Calculated properties

Ni3 P1 (Pm-3m) was studied in r²SCAN, where its shear modulus equals 79 GPa and its Young's modulus equals 209 GPa.
Be1 Mg1 Te2 (I-42d) was studied in diffusion Monte Carlo on cohesion (with LDA's fixed nodes), where its cohesive energy by diffusion Monte Carlo equals 3.20 eV per atom.